Simulation summary

r²SCAN+rVV10 gives Rb2CuHgCl6 in C2/c a largest atomic moment of 0.58 μB, a magnetisation of 0.00 T and a lead of parallel spins over the best other order of -2 meV per magnetic atom.

r²SCAN+rVV10 gives the lithium europium fluoride LiEuF3 in Pm-3m, No. 221 a largest atomic moment of 6.85 μB, a magnetisation of 1.49 T and a lead of parallel spins over the best other order of 5 meV per magnetic atom.

r2SCAN meta-GGA gives GdPd6Ag in P4/mmm (remark: the magnetic order is undecided) a largest atomic moment of 7.00 μB, a magnetisation of 0.62 T, a size of the spin polarisation at Fermi level of 8 % and a lead of parallel spins over the best other order of 2 meV per magnetic atom.

r2SCAN meta-GGA gives the lithium chromium nitride Li9Cr3N8 in Pmm2, No. 25 a largest atomic moment of 1.64 μB, a magnetisation of 0.00 T and a lead of parallel spins over the best other order of -20 meV per magnetic atom.

r²SCAN+U predicts that the rubidium iron oxide Rb2Fe2O5 in I2_13, No. 199 has a largest atomic moment of 2.91 μB, a magnetisation of 0.00 T and a lead of parallel spins over the best other order of -49 meV per magnetic atom.

r²SCAN+U gives the nickel manganese vanadium oxide NiMnVO4 in Imma, No. 74 a largest atomic moment of 3.98 μB, a magnetisation of 0.00 T and a lead of parallel spins over the best other order of -11 meV per magnetic atom.

r2SCAN meta-GGA gives La2Ni2O5 in C2/c a largest atomic moment of 1.53 μB, a magnetisation of 0.00 T and a lead of parallel spins over the best other order of -38 meV per magnetic atom.

r2SCAN meta-GGA predicts that intermetallic TaCo3Ir in Cmmm, No. 65 has a largest atomic moment of 1.91 μB, a magnetisation of 0.73 T, a size of the spin polarisation at Fermi level of 49 % and a lead of parallel spins over the best other order of 88 meV per magnetic atom.

r²SCAN+U gives the zinc manganese vanadium oxide ZnMnVO4 in Imma, No. 74 a largest atomic moment of 4.02 μB, a magnetisation of 0.92 T and a lead of parallel spins over the best other order of 6 meV per magnetic atom.

r2SCAN meta-GGA gives intermetallic RaMn2Bi2 in Pnma, No. 62 a largest atomic moment of 4.32 μB, a magnetisation of 0.00 T and a lead of parallel spins over the best other order of -164 meV per magnetic atom.

r²SCAN+U+rVV10 gives Rb4FeSbCl12 in P4/mmm a largest atomic moment of 4.07 μB, a magnetisation of 0.00 T and a lead of parallel spins over the best other order of -6 meV per magnetic atom.

DFT (PBEsol) gives zircon-type yttrium chromate(V) a largest atomic moment of 0.72 μB, a magnetisation of 0.15 T, a size of the spin polarisation at Fermi level of 100 % and a lead of parallel spins over the best other order of 12 meV per magnetic atom.

DFT (PBE) gives the lithium manganese nickel germanide LiMnNiGe in F-43m, No. 216 a largest atomic moment of 3.50 μB, a magnetisation of 0.93 T, a size of the spin polarisation at Fermi level of 100 % and a lead of parallel spins over the best other order of 198 meV per magnetic atom.

r²SCAN+U predicts that the lithium iron titanium oxide LiFe2TiO6 in P1, No. 1 has a largest atomic moment of 3.89 μB, a magnetisation of 0.12 T and a lead of parallel spins over the best other order of -93 meV per magnetic atom.

r2SCAN meta-GGA gives LiV3O6 in P-1 a largest atomic moment of 1.29 μB, a magnetisation of 0.50 T, a size of the spin polarisation at Fermi level of 100 % and a lead of parallel spins over the best other order of 11.5 meV per magnetic atom.

r2SCAN meta-GGA predicts that the lithium strontium manganese antimonide LiSr2Mn2Sb4 in P4mm, No. 99 has a largest atomic moment of 4.16 μB, a magnetisation of 0.00 T, a size of the spin polarisation at Fermi level of 0.0 % and a lead of parallel spins over the best other order of -221 meV per magnetic atom.

r2SCAN meta-GGA predicts that the sodium manganese zinc arsenide NaMnZnAs2 in I-4m2, No. 119 has a largest atomic moment of 3.86 μB, a magnetisation of 0.44 T, a size of the spin polarisation at Fermi level of 100 % and a lead of parallel spins over the best other order of 32 meV per magnetic atom.

r2SCAN meta-GGA gives K3FeTe2O9 in P6_3/mmc, No. 194 a largest atomic moment of 3.94 μB, a magnetisation of 0.00 T and a lead of parallel spins over the best other order of -35 meV per magnetic atom.

Experimentally, Mn3GaN (cubic, Pm-3m) has an ordered moment of 2.34 μB (for Mn, 4.2 K). DFT (PBE) predicts that Mn3GaN (manganese gallium nitride) in R-3m, No. 166 has a largest atomic moment of 1.45 μB, a magnetisation of 0.00 T, a size of the spin polarisation at Fermi level of 0.0 % and a lead of parallel spins over the best other order of -28 meV per magnetic atom.

r²SCAN+U predicts that the barium nickel technetium oxide Ba3Ni2Tc2O12 in R3m, No. 160 has a largest atomic moment of 1.71 μB, a magnetisation of 0.00 T and a lead of parallel spins over the best other order of -20 meV per magnetic atom.

r2SCAN meta-GGA predicts that NbMnSi in P-62m has a largest atomic moment of 2.82 μB, a magnetisation of 0.00 T, a size of the spin polarisation at Fermi level of 0.0 % and a lead of parallel spins over the best other order of -80 meV per magnetic atom.

r²SCAN+U+rVV10 gives FeCl2F in Cc, No. 9 a largest atomic moment of 3.89 μB, a magnetisation of 0.00 T and a lead of parallel spins over the best other order of -129 meV per magnetic atom.

r2SCAN meta-GGA predicts that the thallium neptunium oxide TlNpO3 in P4/mbm, No. 127 has a largest atomic moment of 1.73 μB, a magnetisation of 0.29 T and a lead of parallel spins over the best other order of 2 meV per magnetic atom.

r2SCAN meta-GGA gives intermetallic ZrFe4Co8 in I4/mmm, No. 139 a largest atomic moment of 2.91 μB, a magnetisation of 1.78 T, a size of the spin polarisation at Fermi level of 54 % and a lead of parallel spins over the best other order of 212 meV per magnetic atom.

r²SCAN+U gives KMoN2F4 in Cm, No. 8 a largest atomic moment of 0.65 μB, a magnetisation of 0.00 T and a lead of parallel spins over the best other order of -6 meV per magnetic atom.

r²SCAN+U gives the sodium terbium manganese oxide Na23Tb3Mn10O36 in P1, No. 1 (remark: 4f moments left out; the magnetic order is undecided) a largest atomic moment of 2.75 μB, a magnetisation of 0.00 T and a lead of parallel spins over the best other order of -1 meV per magnetic atom.

r2SCAN meta-GGA predicts that the cesium chromium oxide CsCrO2 in I-42d, No. 122 has a largest atomic moment of 2.34 μB, a magnetisation of 0.48 T, a size of the spin polarisation at Fermi level of 100 % and a lead of parallel spins over the best other order of 45 meV per magnetic atom.

r2SCAN meta-GGA predicts that the barium scandium cobalt phosphide BaScCo4P4 in P4/mmm, No. 123 (remark: the magnetic order is undecided) has a largest atomic moment of 0.65 μB, a magnetisation of 0.20 T, a size of the spin polarisation at Fermi level of 0.0 % and a lead of parallel spins over the best other order of 1 meV per magnetic atom.

r2SCAN meta-GGA gives the cesium rubidium cerium chloride Cs2RbCeCl6 in Fm-3m, No. 225 a largest atomic moment of 0.99 μB, a magnetisation of 0.03 T and a lead of parallel spins over the best other order of 0.0 meV per magnetic atom.

r2SCAN meta-GGA predicts that the gadolinium bismuth fluoride GdBiF6 in Pmc2_1, No. 26 has a largest atomic moment of 6.89 μB, a magnetisation of 0.79 T and a lead of parallel spins over the best other order of 0.0 meV per magnetic atom.

r2SCAN meta-GGA predicts that the scandium iron hydride ScFeH4 in Cmcm, No. 63 has a largest atomic moment of 0.82 μB, a magnetisation of 0.27 T, a size of the spin polarisation at Fermi level of 100 % and a lead of parallel spins over the best other order of 6 meV per magnetic atom.

r²SCAN+U predicts that Fe3Si2O8 in C2/m has a largest atomic moment of 3.99 μB, a magnetisation of 0.00 T and a lead of parallel spins over the best other order of -10 meV per magnetic atom.